First-principles data

Calculations on MnPd3Zn2 [P4/mmm] with r2SCAN + spin-orbit coupling yield a magnetic anisotropy constant of -0.27 MJ/m³ and a magnetic anisotropy energy of -0.14 meV per magnetic atom.